{"formula": "polar orthorhombic (Pca21) ZrO2", "case": "(111) thin film under 0% epitaxial strain, equal biaxial, single-domain, Cartesian 1 along the longest lattice vector, 3 along +P with fluorite as the zero of polarization", "xc": "DFT (r2SCAN)", "remark": "not checked against measurements", "effective piezoelectric coefficient d33,f of a clamped film along the film normal [pm/V]": -2.54}
{"formula": "reaction Si2H6* → 2 SiH3* on Si-terminated C49-TiSi2(021) (axes a < c < b)", "xc": "rev-vdW-DF2", "remark": "not checked against measurements", "surface reaction energy ΔE, each adsorbate in its own cell [eV]": -1.65}
{"formula": "wz-ZnO with a cation-site Mg concentration of 66.7%", "case": "σ = 0, monodomain, single SQS configuration, Mg32Zn16O48", "xc": "hybrid DFT (HSE06)", "remark": "not checked against measurements", "elastic tensor component C11 [GPa]": 207, "elastic tensor component C12 [GPa]": 108, "elastic tensor component C13 [GPa]": 97, "elastic tensor component C33 [GPa]": 171, "elastic tensor component C44 [GPa]": 54}
{"formula": "amorphous In-Ga-Zn-O (In:Ga:Zn = 2:1:3)", "case": "O vacancy (charge +1; the missing O was bonded to 2 In and 2 Zn; nearest metals In at 1.8 Å, Zn at 1.8 Å, Zn at 2.4 Å, In at 2.4 Å and Zn at 3.7 Å)", "xc": "DFT (r2SCAN)", "remark": "not checked against measurements; a learned potential made the glass; it may ionize in a larger cell; this form is never the stable one in HSE06", "second-moment width √M_2 of the full In, Ga and H ESR hyperfine envelope [mT]": 330.6, "overall ESR hyperfine broadening from In, Ga and H nuclei (standard deviation σ, single dominant nucleus excluded) [mT]": 20.8, "spin-density participation ratio normalised to a cell of about 160 atoms": 0.052}
{"formula": "rupture of the Ta–O bond of TaO(OH)2-OTaO(OH)2 (a molecular model of Ta2O5) on attack by acetic acid in water", "case": "extra explicit waters: 3, etchant: 1 M, path: new group binds to the metal first", "xc": "LC-ωPBE-D3(BJ)/SMD//B3LYP-D4", "remark": "this method missed its lab check; includes the metal's uptake of water; the metal may hold too few waters; forms with a further bridge, which can be much lower, were left out", "relative Gibbs energy of the pre-reactive complex (25 °C, separated reactants as zero) [kJ mol⁻¹]": -64.9, "G_rel of the 1st TS (forming Ta–O bond, 25 °C, zero at separated reactants) [kJ mol⁻¹]": -60.4, "Gibbs free energy of the first intermediate (bond intact, new non-water ligand on the metal) relative to the separated reactants at 25 °C [kJ mol⁻¹]": -107.8, "TS2 free energy referenced to the free reactants (H-transfer step, T = 25 °C) [kJ mol⁻¹]": -94.7, "Gibbs free energy of the second intermediate (bond intact, new non-water ligand on the metal) relative to the separated reactants at 25 °C [kJ mol⁻¹]": -94.6, "Gibbs free energy of TS3 (Ta-O bond cleavage) relative to the separated reactants at 25 °C [kJ mol⁻¹]": -28.6}
{"formula": "amorphous In-Ga-Zn-O (In:Ga:Zn = 4:2:3)", "case": "O atom (bonded to 1 In, 2 Ga and 1 Zn; 2.89 Å from the defect) at an O vacancy (charge 0; the missing O was bonded to 1 In, 1 Ga and 1 Zn; nearest metals Ga at 1.5 Å, Zn at 1.6 Å, In at 2.1 Å, In at 3.2 Å and In at 3.4 Å)", "xc": "DFT (r2SCAN)", "remark": "not checked against measurements; a learned potential made the glass; with the core hole its sign may differ", "initial-state chemical shift of the O 1s binding energy from its mean in the defect-free film [eV]": 0.08, "initial-state O 1s core-level binding energy shift relative to the same atom in the defect-free structure [eV]": 0.01}
{"formula": "rupture of the Si–N linkage upon OH⁻ attack on Si(NH2)(OH)2–NHSiH3 (a molecular model of silicon nitride) in aqueous media", "case": "3 additional explicit water molecules, 1 M etchant, associative mechanism", "xc": "ωB97M-V/SMD//B3LYP-D4", "remark": "this method missed its lab check", "Gibbs free energy of the third intermediate (adduct) relative to the separated reactants at 25 °C [kJ mol⁻¹]": -6.1, "Gibbs free energy of the fourth intermediate (adduct) relative to the separated reactants at 25 °C [kJ mol⁻¹]": 40.4, "Gibbs energy ΔG of the post-reactive complex relative to the reactants at infinite separation (25 °C) [kJ mol⁻¹]": -30.1}
{"formula": "originally bare m-HfO2(-111) slab with 1.5 S atoms/nm² substituted on O sites", "case": "lateral cell area of 1.31 nm²", "xc": "rev-vdW-DF2//r²SCAN+rVV10", "E_vac(modified) − E_vac(unmodified), each relative to the potential deep in the slab [eV]": 0.43}
{"formula": "addition reaction OsO4 + SiH4 → OsH(O)3(SiH3O) in the gas phase", "xc": "PBE0-D3(BJ)//ωB97X-D3(BJ)", "remark": "not checked against measurements; a species has a lower, rearranged form", "enthalpy of reaction at 298 K [kJ mol⁻¹]": -9.6}
{"formula": "Ru3/Mo(110)", "case": "best structure from the search, no reaction with the substrate", "xc": "RPBE", "remark": "the same calculation in r2SCAN+rVV10 missed its lab check", "island binding energy per atom with respect to well-separated adatoms (> 0 if bound) [eV]": 0.02, "binding energy of one atom to the rest of the adsorbed cluster, relative to an isolated adatom (positive if bound) [eV]": 0.14, "energy per atom relative to the bulk metal [eV]": 0.19, "cluster binding energy per atom with respect to atoms in vacuum (> 0 if bound) [eV]": 5.79}
{"formula": "wurtzite GaN with Mg on 16.7% of the cation sites and Zr on 16.7% of the cation sites", "case": "(0001) film at -2% biaxial strain, one quasi-random Ga32Mg8Zr8N48 cell", "xc": "r²SCAN+rVV10", "mean Born effective charge of Ga, ⊥ c [e]": 2.67, "Z*_33(Ga), mean, with axis 3 along c [e]": 2.79, "mean Born effective charge of Mg, ⊥ c [e]": 1.88, "Z*_33(Mg), mean, with axis 3 along c [e]": 2.02, "mean Born effective charge of Zr, ⊥ c [e]": 3.90, "Z*_33(Zr), mean, with axis 3 along c [e]": 4.13}
{"formula": "amorphous In-Ga-Zn oxide (In:Ga:Zn = 5:1:3)", "case": "In atom (bonded to 6 O; 3.83 Å from the defect) at an O vacancy (charge +2; the missing O was bonded to 3 In; nearest metals In at 2.1 Å, In at 2.4 Å, In at 2.5 Å, Ga at 3.1 Å and Zn at 3.5 Å)", "xc": "DFT (r2SCAN)", "remark": "not checked against measurements; a learned potential made the glass; without the cell's charged background, about 0.2 eV higher per unit of positive charge; with the core hole its sign may differ", "initial-state chemical shift of the In 1s binding energy from its mean in the defect-free film [eV]": 0.08, "initial-state In 1s core-level binding energy shift relative to the same atom in the defect-free structure [eV]": 0.32}
{"formula": "c-In2O3", "case": "nitrogen substituting for oxygen, charge 0, spin 1/2, about C1 symmetry, nucleus: In with 5 O at 2.10 to 2.21 Å and 1 N at 2.48 Å, 2.48 Å from the atom with the most spin", "xc": "hybrid DFT (HSE06)", "C_Q(¹¹⁵In) [MHz]": -114, "nuclear quadrupole coupling asymmetry η": 0.68, "local spin population from Voronoi analysis [electrons]": 0.018, "local s-channel spin population (PAW-sphere projection) [electrons]": -0.007, "PAW-sphere p spin population of the atom [electrons]": 0.004, "d-projected spin magnetization within the atom's PAW sphere [electrons]": 0.014}
{"formula": "Cu substituting for Sc at the Σ11 (113)[1-10] symmetric tilt grain boundary in L12 Al3Sc", "case": "segregant areal density 0.9 nm^-2", "xc": "DFT (PBEsol)", "remark": "not checked against measurements", "segregation energy at the most favorable site relative to the corresponding bulk Al3Sc site, negative if segregating [eV]": -1.00}
{"formula": "zinc-blende GeSi", "case": "cerium substituting for germanium, μ_i = μ_i(pure element) for every species", "xc": "hybrid DFT (HSE06)", "remark": "not converged with the cell's size; a hybrid suits this metal reservoir poorly; not checked against measurements", "E_f(q = +1, E_F = E_VBM) [eV]": 1.19}
{"formula": "a 5-atom Sn cluster on monolayer WSe2", "case": "lowest form found, unreacted with the surface", "xc": "DFT (PBEsol)", "remark": "the same calculation in r2SCAN+rVV10 missed its lab check; a cluster changed between flat and heaped in this method", "island binding energy per atom with respect to well-separated adatoms (> 0 if bound) [eV]": 1.82, "binding energy of one atom to the rest of the adsorbed cluster, relative to an isolated adatom (positive if bound) [eV]": 2.50, "energy required to break up into separate 3- and 2-atom clusters on the surface [eV]": 3.08}
{"formula": "amorphous In-Ga-Zn-O (In:Ga:Zn = 1:3:2)", "case": "O atom (bonded to 2 Ga and 1 Zn; 3.26 Å from the defect) at interstitial H (charge -1; as H on metal; nearest metals Zn at 1.7 Å, In at 1.8 Å, Ga at 2.8 Å, In at 3.2 Å and Zn at 3.2 Å)", "xc": "DFT (r2SCAN)", "remark": "such values missed their lab check; a learned potential made the glass; the structure isn't a minimum in HSE06; usually not the lowest form at this charge", "¹⁷O quadrupole coupling constant (C_Q) [MHz]": 4.49, "asymmetry parameter of the nuclear quadrupole interaction": 0.10}
{"formula": "single gas-phase pair of neutral Mg and Lu atoms", "case": "in the lowest electronic state located", "xc": "scalar-relativistic r²SCAN", "energy difference ΔE between the second-lowest and lowest electronic configurations found at a separation of 0.7 Å [eV]": 0.03, "energy difference ΔE between the second-lowest and lowest electronic configurations found at a separation of 0.8 Å [eV]": 0.41, "energy difference ΔE between the second-lowest and lowest electronic configurations found at a separation of 0.9 Å [eV]": 0.22, "energy difference ΔE between the second-lowest and lowest electronic configurations found at a separation of 1 Å [eV]": 0.31, "energy difference ΔE between the second-lowest and lowest electronic configurations found at a separation of 1.1 Å [eV]": 0.04, "energy difference ΔE between the second-lowest and lowest electronic configurations found at a separation of 1.2 Å [eV]": 0.54}
{"formula": "gas-phase dissociative electron attachment e⁻ + HfF4(NMe3) → HfF3(NMe3)⁻ + F", "xc": "r²SCAN-D4//ωB97X-D3(BJ)", "remark": "not checked against measurements", "0 K thermochemical threshold energy [eV]": 6.68}
{"formula": "ZnInGaO4", "sg": "R3m", "case": "Na on In's site, ordered model, charge -2, no free-carrier scattering, 1e20 defects/cm³, averaged over directions", "xc": "HSE06 (partly with r²SCAN force constants) + T-matrix and Boltzmann transport", "remark": "the same calculation in r2SCAN missed its lab check on dopants that give free carriers; the defect's scattering is probably a little low; the change in the bonds probably reaches beyond the atoms calculated; the real, disordered material conducts heat much less well", "κ_lat(200 K) [W/(m K)]": 34.8, "κ_lat(400 K) [W/(m K)]": 15.7, "κ_lat(600 K) [W/(m K)]": 10.2}
{"formula": "Al in place of one Ni atom in the top plane of the ferromagnetic Ni(111) surface", "xc": "RPBE on rescaled rev-vdW-DF2 geometries", "remark": "the same calculation in rev-vdW-DF2 missed its lab check on pure metals", "formation energy of substitutional Al on the Ni site, referenced to solid Al and ferromagnetic solid Ni [eV]": -1.57, "energy change on moving the impurity to this site from an equivalent site 4.0 Å below the surface [eV]": -0.11}
{"formula": "formation of CH2CHC* and H* from CH3CHC* on the Mo/N-terminated β-Mo2N(001) slab", "xc": "harmonic transition-state theory on r²SCAN+rVV10//rev-vdW-DF2", "remark": "the same calculation in rev-vdW-DF2 missed its lab check on barriers; the program warned about an electronic state", "base-10 logarithm of the per-site reverse rate constant in s⁻¹ at 300 °C and unit coverages": 4.8}
{"formula": "an adlayer of NH on W(110)", "case": "1.14 nm² cell", "xc": "RPBE//rev-vdW-DF2", "mean formation energy per adsorbate at 12.3 per nm², against NH3(g) and H2(g) [eV]": -0.81, "mean formation energy per adsorbate at 14.1 per nm², against NH3(g) and H2(g) [eV]": -0.73}
{"formula": "α-quartz O2Si", "case": "carbon substituting for oxygen, charge 0, spin 1, about C1 symmetry, nucleus: O with 2 Si at 1.61 to 1.62 Å, 2.78 Å from the atom with the most spin", "xc": "DD-PBE0 on HSE06 geometries", "isotropic hyperfine interaction with the oxygen-17 nucleus [MHz]": -8.32, "anisotropic part b of the ¹⁷O hyperfine interaction (A∥ = a_iso + 2b) [MHz]": -2.53, "C_Q(¹⁷O) [MHz]": -5.29, "local spin population from Voronoi analysis [electrons]": 0.033}